Crystal  Case  Method  Remark  Result
interstitial O near the a-HfO<sub>2</sub>/a-InGaZn<sub>4</sub>O<sub>7</sub> interface  d = 4.0 Å from interface 2 into a-InGaZn<sub>4</sub>O<sub>7</sub>, bonding: 1 O (q = +2), 4 Zn (q = -2)  HISS  one site in one model; a metastable level in HSE06; the glass itself may hold the carrier; the same calculation in HSE06 missed its lab check  defect level (0/-1) above E<sub>V</sub> of a-InGaZn<sub>4</sub>O<sub>7</sub> 2.70 eV
near-interface N_O in an a-Al<sub>2</sub>O<sub>3</sub>/a-InGaZn<sub>4</sub>O<sub>7</sub> stack  site with 2 Al and 2 Zn neighbors in amorphous Al<sub>2</sub>O<sub>3</sub>, 0.0 Å away from interface 1  r²SCAN  one site in one model; the glass itself may hold the carrier; includes a wider rearrangement of the stack; not converged with the cell's size; the same calculation in HSE06 missed its lab check  defect level (+2/+1) above E<sub>V</sub> of a-InGaZn<sub>4</sub>O<sub>7</sub> 0.69 eV